Compound & Functional & Remark & Result \\
\hline
Cu(111)–SnSe$_{2}$ monolayer interface & r²SCAN+rVV10 with HSE06 band edges & this method failed a lab check: a barrier's change between two contacts, against spectra & electron Schottky barrier 0.0345 eV; hole Schottky barrier 1.40 eV \\
InSe(0001) [P6$_{3}$/mmc]/Bi$_{2}$Se$_{3}$(0001) stack & r²SCAN+rVV10 & - & ideal work of separation (W$_{sep}$) 0.276 J/m²; minimum distance across the interface d$_{min}$ 3.69 Å; interface dipole -0.0184 eV \\